First-principles data

C substituting for O near the a-Al2O3/a-InGa3Zn2O8 interface, depth in a-InGa3Zn2O8 = 5.9 Å, relative to interface 1 by hybrid DFT (HSE06) (remark: one site in one model; shallow levels aren't counted; includes a wider rearrangement of the stack) → most stable charge state over the full EF range of the a-InGa3Zn2O8 bandgap 6 e